Calculated properties

trigonal Cs2SnCl6 (P-3m1) / DFT (LDA) (remark: doubtful: it includes the strain energy of another functional's geometry) / heat of formation -1.69 eV atom⁻¹
MnAsSe2S2 (P-1) / DFT (LDA) (remark: doubtful: it includes the strain energy of another functional's geometry) / heat of formation -0.34 eV atom⁻¹
Zr2Sn2S7Se (Pm) / vdW-DF2 (remark: doubtful: it includes the strain energy of another functional's geometry) / heat of formation -0.95 eV atom⁻¹
tetragonal Al2TeSe4 (I4/m) / DFT (r2SCAN) / heat of formation -0.73 eV atom⁻¹
monoclinic Cu3AgCd2I8 (C2) / hybrid DFT (HSE06) / heat of formation -0.60 eV atom⁻¹
tetragonal Rb2SiH5F (I4mm) / DFT (LDA) (remark: doubtful: it includes the strain energy of another functional's geometry) / heat of formation -0.82 eV atom⁻¹
cubic HfZrIr6B (F-43m) / DFT (LDA) (remark: doubtful: it includes the strain energy of another functional's geometry) / heat of formation -0.88 eV atom⁻¹
monoclinic Ba2CaMgPt4Ga4 (C2/m) / MACE-MPA-0 (machine-learned potential) / heat of formation -0.80 eV atom⁻¹
monoclinic Mo2Sb3 (C2/m) / r2SCAN-L (remark: doubtful: it includes the strain energy of another functional's geometry) / heat of formation 0.02 eV atom⁻¹
orthorhombic CoPt2Cu4 (Immm) / DFT (r2SCAN) / heat of formation -0.07 eV atom⁻¹
monoclinic MgZn2InGaO6 (Pm) / DFT-PBEsol / heat of formation -1.81 eV atom⁻¹
NiAl6 (R-3) / PET-OMat-S (machine-learned potential) / heat of formation -0.12 eV atom⁻¹
rhombohedral Nb6Mo6Pb2SiGe (R3) / vdW-DF3-opt1 (remark: doubtful: it includes the strain energy of another functional's geometry) / heat of formation -0.06 eV atom⁻¹
La4Bi2AsN2 (C2/m) / PET-OMat-S (machine-learned potential) / heat of formation -1.21 eV atom⁻¹
Y3PTe2 (P-3m1) / PET-OMat-S (machine-learned potential) / heat of formation -1.50 eV atom⁻¹
beta-tridymite SiO2 / DFT (r2SCAN) / heat of formation -3.04 eV atom⁻¹ [observed: SiO2 (alpha quartz, P3121): formation enthalpy = -910.7 kJ/mol (single crystal, 298.15 K)]
orthorhombic AgNi2GaF8 (Cmmm) / DFT-PBEsol / heat of formation -1.77 eV atom⁻¹
orthorhombic V4NiGa (Cmmm) / DFT (r2SCAN) / heat of formation -0.25 eV atom⁻¹
tetragonal SrCa2Zn2 (P4/mbm) / revTPSS / heat of formation -0.10 eV atom⁻¹
Ru4CoAl5 (P4/mmm) / MACE-MPA-0 (machine-learned potential) / heat of formation -0.65 eV atom⁻¹
monoclinic CaScCuSe3 (P21/m) / DFT (r2SCAN) / heat of formation -1.65 eV atom⁻¹
cubic Ti6SnPb (F4132) / r2SCAN+SOC (remark: doubtful: it includes the strain energy of another functional's geometry) / heat of formation -0.24 eV atom⁻¹
monoclinic AuAlS2 (P2/c) / PET-OMAD-S (machine-learned potential) / heat of formation -0.70 eV atom⁻¹
tetragonal CaLaZn (I4mm) / WC (remark: doubtful: it includes the strain energy of another functional's geometry) / heat of formation -0.10 eV atom⁻¹